DFT results

| Formula | Space group | System | Theory | Result |
|---|---|---|---|---|
| B19 VPt | Pmma | - | r²SCAN | bulk modulus 222 GPa |
| (1 1 4) Mg3Pt4Ga surface | I4/mmm | - | the study of adsorption in HSE06+D4 (starting from r²SCAN's structures) | adsorption energy of H by HSE06+D4 -0.71 eV; adsorption energy of CO by HSE06+D4 -1.34 eV; adsorption energy of H less that of CO by HSE06+D4 0.63 eV |
| (11-20) Fe2Co3Ga surface | P-3m1 | - | RPBE | surface energy 1.95 J/m2 |
| TmFe3Si2 | Pmmn | - | r²SCAN | shear modulus 67 GPa; Young's modulus 170 GPa |
| (0 0 1) vanadyl molybdate surface | P4/n | - | r²SCAN+U+rVV10 | adsorption energy of H on an anion -0.44 eV |
| Al2VO5 | Cmcm | ion: H, by: interstitial, directions: 1 | a learned potential (on structures that it relaxed and DFT didn't) | migration barrier for interstitial H along the easiest path, by a learned potential 0.732 eV |
| Cs2AlHF4 | P4/mmm | - | r²SCAN | volume 20.7 Å³/atom |
| Pt7In | Fm-3m | - | r²SCAN | volume 15.7 Å³/atom |